Computed values

Calculations on boron nitride (#186) (wurtzite structure, in shear on (10-10) along [-12-10], other stresses relaxed) with HSE06 on r²SCAN geometries (remark: on a coarse k-mesh that may miss the band edges) yield a band gap (at r2SCAN's highest stress) of 4.37 eV.
With r²SCAN+rVV10, we obtain for a surface O atom (bonded to Si, and to Mo of the adsorbate; 0.4 Å below the adsorbate-free surface's top heavy atom) beside reacted Mo(NMe2)4 (inserted into a surface Si-O bond) on am-SiO2 with a surface F concentration of 4.1 at./nm² (coverage 0.69 per nm²) (remark: one small patch, and a learned potential made the glass; the surface is metastable, as it has a lower form; other products may be lower) a bond length O-Si of 1.55 Å and a bond length O-Mo (to the adsorbate) of 2.14 Å.